r²SCAN run on La2Ir2CuSi3 in Amm2 finished: σ_abs/V for a small spherical nanoparticle in water at λ = 400–700 nm = 15 μm²/μm³, σ_abs/V for a small spherical nanoparticle in water at λ = 700–1350 nm = 5.9 μm²/μm³
r²SCAN run on Mg2Pt5Sn in Pbam finished: bare intraband plasma frequency ħω_p = 2.75 eV, minimum unscreened ħω_p over polarizations = 2.69 eV, −Re(ε)/Im(ε) at a wavelength of 633 nm = 0.39, fraction of incident sunlight absorbed by an opaque specimen = 35 %, visible light transmission (VLT) through a 10 nm film = 16 %, spectral width of the hyperbolic regime = 0.00 eV
r²SCAN run on CrNi6Sb in P4/mmm finished: modulus of rigidity (G) = 87.0 GPa, elastic modulus = 227 GPa, Poisson ratio (ν) = 0.30, crystal density = 9.27 g cm⁻³, inverse volume compressibility = 194 GPa, A_U = 0.48
r²SCAN run on HfNbSn in I4mm, 119Sn nuclear gamma resonance (NGR) spectrum finished: tin isomer shift referenced to SnO2 or CaSnO3 = 1.57 mm/s, ΔE_Q(Sn) = 0.16 mm/s, Sn-site V_zz = -1.88 ×10²¹ V/m², EFG asymmetry parameter η at the Sn site = 0.00